[r²SCAN+rVV10] ordered Mg₀.₇₅Hg₀.₂₅Te (P-43m): crystallographic density D_x = 4.95 g/cm³, decomposition energy (negative if stable) = 84 meV atom⁻¹, cohesive energy per atom = 2.75 eV/atom
[r2SCAN] LaRhSb (Pnma): crystallographic density D_x = 8.56 g/cm³, decomposition energy (negative if stable) = -12 meV atom⁻¹, cohesive energy per atom = 5.07 eV/atom, N(E_F) = 0.75 per eV per atom
[PBE] ThCr2Si2-type BaRu₂As₂: crystallographic density D_x = 7.49 g/cm³, decomposition energy (negative if stable) = -139 meV atom⁻¹, cohesive energy per atom = 4.96 eV/atom, N(E_F) = 0.35 per eV per atom
[r²SCAN (on a learned potential's structures, which DFT didn't relax again where its forces were small, with any size correction from that potential's own relaxations)] Na₂NiO₂ (Cmc2₁), ion: Na, by: vacancy, directions: 1: activation energy for sodium vacancy hopping = 0.05 eV
[r2SCAN] Tb₂W₂Si₂C (C2/m), species: N2: energy released on N₂ uptake = 4.73 eV per molecule, first-step gravimetric N₂ capacity = 3.7 %
[r2SCAN] Mo₄Sb (P4/nmm): V/N = 17.9 Å³/atom
[our DFT code (PBEsol)] Si: silicon with 3 C, 1 O and 1 H added, in charge state −1, structure 099a56: net change in energy since the start = -1.06 eV
[r²SCAN+rVV10] BaAg₄S₃ (Cmcm): ΔE_f = -0.72 eV/atom
[r2SCAN] Ca₃Ni₇B₂ (R-3m): ΔE_f = -0.32 eV/atom
[PBEsol] BaTa₂O₃(AsO₄)₂ (R32), neutral O vacancy: vacancy-induced change in total magnetic moment = 0.00 μ_B
[our DFT code (r²SCAN)] Pt(100)|NiO|MgO at −0.4% strain: workfunction = 3.16 eV, E_ordering = 142 meV, film stress–thickness product = -8.29 N/m, work of separation (WoS) = 1.16 J m-2
[r2SCAN] α-Li₂O, gap: G0W0, wavelength: 589, thickness: 500: computed Kane parameter E_p for the transition across the lowest direct bandgap = 7.04 eV
[r2SCAN] Pb₃(BO₃)₂ (C2/m): electron effective mass for density of states calculations = 1.65 m_e, electron effective mass in the lightest direction = 0.43 m_e, electron effective mass in the heaviest direction = 1.20 m_e, splitting between the lowest and next conduction bands at the conduction band minimum = 0.71 eV, valence-band DOS effective mass = 3.30 m_e, m_h* along the lightest direction = 0.61 m_e
[r2SCAN] SiB₃CP₃(10-10) (P3m1) (remark: may be polar): surface formation energy = 2.20 J m-2
[r2SCAN] Na5Sr2Sb3 (I4/mmm): ΔE_f = -0.81 eV/atom
[PBEsol] BeSiO₃ (Aem2): ΔE_f = -2.82 eV/atom
[HSE (33% exact exchange) defect energies in mass action] ZnSe doped to 10^16 cm⁻³ with lithium, grown at 780 °C in 10^−1 bar of hydrogen with the anion chemical potential a fraction 1 of the way from the anion-poor to the anion-rich limit, and subsequently annealed at 500 °C: base-10 logarithm of the hole concentration per cm³ = 16.10
[HSE06] Sr2TeF2 (I4/mmm): computed bandgap = 3.17 eV
[VASP (PBEsol with hybrid band edges)] silicon containing 10^19.71 gallium atoms per cm³ and grown at 1200 °C (remark: in holes, at the solubility limit): log10 of the doping limit per cubic centimeter = 20.04
[PBE] Ba₂La₇In₃O₃ (Cmmm): computed bandgap = 0.00 eV
[HSE (33% exact exchange) defect energies in mass action] GaSb:Be ([Be] = 10^18.83 cm⁻³, growth temperature 400 °C, anion share 0.7) (remark: an upper limit): log10 of the number of compensating elementary charges per cm³ = 12
[VASP (PBEsol with hybrid band edges)] GaSe:Cd ([Cd] = 10^19 cm⁻³, growth temperature 900 °C, anion share 1): base-10 logarithm of the hole concentration per cm³ = 16.82, acceptor ionization energy = 0.177 eV, chemical-potential supersaturation = 0.377 eV
[r²SCAN+rVV10] ThCoSi (P4/nmm): V/N = 18.8 Å³/atom
[RPBE with the computational hydrogen electrode] slab of palladium on iridium (111) subjected to −1.3 percent strain: overpotential for O₂ reduction = 0.631 V